Formula, Space group, Method, Result
Li2EuSiO4, P3121, r2SCAN shifted to the HSE06 gap, calculated onset above band gap 0.14 eV; onset of direct absorption at 10 per μm 3.56 eV; direct absorption at 589 nm 0.00 per μm; efficiency of an ideal solar cell 0.5 μm thick by direct absorption 10.8 %
hexagonal Zr₆MnSi₂, P6̄2m, r2SCAN meta-GGA, formation energy -0.48 eV/atom
trigonal Ca₂Bi₂Se₅, P3̄m1, r2SCAN+rVV10, quadrupole coupling size (Bi) 29.8 MHz; highest NQR line (Bi) 4.96 MHz
tetragonal Ta₂NbPt, P4₂/mmc, r2SCAN meta-GGA, states at Fermi level with spin-orbit coupling 1.05 per eV per atom; cohesive energy with spin-orbit coupling 7.11 eV/atom
triclinic Na₄MoO₅, P1̄, r2SCAN meta-GGA, energy above hull 0.0 meV/atom; cohesive energy 4.47 eV/atom; density 3.58 g/cm³
tetragonal MoCr₂Rh₅, I4/mmm, r2SCAN meta-GGA, log moment slope with log volume 1.47; hydrostatic bulk modulus 234 GPa
tetragonal Y₄MgSe₅, I4/m, r2SCAN meta-GGA, colour CIELAB (L*) 74; colour CIELAB (a*) 2; colour CIELAB (b*) 57; colour CIELAB (C*) 57
BiCoO(PO4), P21/c, r2SCAN+U shifted to the HSE06 gap, refractive index at long wavelengths 1.94; electronic permittivity 3.75; refractive index at 589 nm 1.98; birefringence at long wavelengths 0.040; birefringence at 589 nm 0.044; Abbe number 34
tetragonal Pa₂MoSi₂, P4/mbm, r2SCAN meta-GGA, absorption of a small sphere in water (400 to 700 nm) 12 μm²/μm³; absorption of a small sphere in water (700 to 1350 nm) 4.2 μm²/μm³
tetragonal La₂Ni₃IrSb₄, P4̄m2, r2SCAN meta-GGA, states at the Fermi level 0.51 per eV per atom
tetragonal YAg₂Si₂, I4/mmm, r2SCAN meta-GGA, reflectance (450 nm) 45 %; reflectance (550 nm) 46 %; reflectance (633 nm) 49 %; reflectance (650 nm) 50 %
trigonal GdSiBO₅, P3₁, r2SCAN meta-GGA, mean Bader basin volume (Gd) 14.3 Å³; mean Bader basin volume (Si) 2.8 Å³; mean Bader basin volume (B) 1.1 Å³; mean Bader basin volume (O) 13.5 Å³
monoclinic Bi₇O₅F₁₁, C2, r2SCAN shifted to the HSE06 gap with spin–orbit coupling, onset of direct absorption at 1 per μm 4.74 eV; calculated onset above band gap 0.02 eV; onset of direct absorption at 10 per μm 4.99 eV; direct absorption at 589 nm 0.00 per μm; efficiency of an ideal solar cell 0.5 μm thick by direct absorption 0.0 %
orthorhombic Cs₂PO₃F, Pnma, r2SCAN meta-GGA, field gradient Vzz (P) 9.86 ×10²¹ V/m²; field gradient's asymmetry (P) 0.02; field gradient Vzz (F) 15.5 ×10²¹ V/m²; field gradient's asymmetry (F) 0.01
tetragonal Cu₂GaAlSe₄, I4̄2m, r2SCAN shifted to the HSE06 gap, calculated onset above band gap 0.04 eV; onset of direct absorption at 10 per μm 2.51 eV; direct absorption at 589 nm 4.8 per μm; efficiency of an ideal solar cell 0.5 μm thick by direct absorption 30.9 %
Tl3Ca2OsO6, C2/m, r2SCAN shifted to the HSE06 gap, refractive index at long wavelengths 2.84; electronic permittivity 8.06; refractive index at 589 nm 2.82; birefringence at long wavelengths 0.138; birefringence at 589 nm 0.359; onset of direct absorption at 1 per μm 1.23 eV
La2RhGa2, C2/m, r2SCAN meta-GGA, plasma frequency 2.39 eV; rms Fermi velocity 2.50 ×10⁵ m/s; resistivity times mean free path 23.2 ×10⁻¹⁶ Ω m²; lowest plasma frequency 2.01 eV; highest plasma frequency 2.82 eV; resistivity times mean free path along best axis 18.2 ×10⁻¹⁶ Ω m²
hexagonal Gd₂Co₂I, P6̄m2, r2SCAN meta-GGA, net magnetic moment 0.00 μB/atom
triclinic Fe₂Pd₇Pt₂, P1̄, r2SCAN meta-GGA, bulk modulus 196 GPa
orthorhombic Ba₂ScGaSe₅, Cmc2₁, r2SCAN+rVV10 shifted to the HSE06 gap, refractive index at long wavelengths 2.50; electronic permittivity 6.23; refractive index at 589 nm 2.75; birefringence at long wavelengths 0.081; birefringence at 589 nm 0.124; onset of direct absorption at 1 per μm 2.18 eV
AlNb4Te8, R3m, r2SCAN+rVV10, net spin moment (with spin-orbit coupling) 0.99 μB per formula unit
orthorhombic SrYPt₂, Pmn2₁, r2SCAN meta-GGA, mean Bader basin volume (Sr) 19.2 Å³; mean Bader basin volume (Y) 15.4 Å³; mean Bader basin volume (Pt) 31.1 Å³
triclinic Cs₂HgBe₂I₆, P1̄, r2SCAN+rVV10, volume 41.5 Å³/atom
monoclinic Sr₂Mg₂Au, C2/c, r2SCAN meta-GGA, interband ε2 (0.5 eV) 83; interband ε2 (0.75 eV) 49; interband ε2 (1 eV) 33; interband ε2 (1.25 eV) 24; interband ε2 (1.5 eV) 16; interband ε2 (2 eV) 10
orthorhombic Mg₂CuZn₂, Pmmn, r2SCAN meta-GGA, reflectance (450 nm) 76 %; reflectance (550 nm) 74 %; reflectance (633 nm) 72 %; reflectance (650 nm) 71 %
monoclinic HfTa₄W, C2/m, r2SCAN meta-GGA, interband ε2 (3 eV) 16; interband ε2 (5 eV) 16
monoclinic Tl₅I₂Br₃, C2/m, r2SCAN+rVV10 shifted to the HSE06 gap, refractive index at 589 nm (along b) 2.42; refractive index at 589 nm (at 16° from c) 2.45; refractive index at 589 nm (at 20° from a) 2.46
monoclinic MgZr₃Ti, C2/m, r2SCAN meta-GGA, bulk modulus 81 GPa
hexagonal Ca₅Si₇, P6̄2m, r2SCAN meta-GGA, mean Bader basin volume (Ca) 14.8 Å³; mean Bader basin volume (Si) 27.9 Å³
monoclinic Sc₂O(TeO₃)₂, C2/c, r2SCAN meta-GGA, "electrons per atom (filled shells, O 2p) 5.0; band centre from the valence band top (filled shells, O 2p) -2.61 eV"
monoclinic NaLi(NO₃)₂, C2/c, r2SCAN meta-GGA, volume 11.2 Å³/atom
rhombohedral CsCrF₆, R3̄m, r2SCAN+U, net magnetic moment 0.12 μB/atom